- MgSnO2 [Pmm2]: rev-vdW-DF2 atomic volume 17.1 Å^3/atom
- Hg1 Te5 Zn4 [Imm2]: Stillinger-Weber (force field) atomic volume 29.4 Å^3/atom
- Tl2SnTe3 [C2/m], +1.2% biaxial strain in the (001) plane: rev-vdW-DF2 atomic volume 36.1 Å^3/atom
- Hf2WMo3N6 [P3m1], at 6 GPa: DFT (PBEsol) atomic volume 10.2 Å^3/atom